First-principles data

Crystal  Space group  System  Method  Largest spin moment on one atom [μB]
orthorhombic W2VSnS8  Imm2  -  HSE12s  1.651
rhombohedral PdNiF6  R-3  spins parallel  hybrid DFT (HSE06)  1.752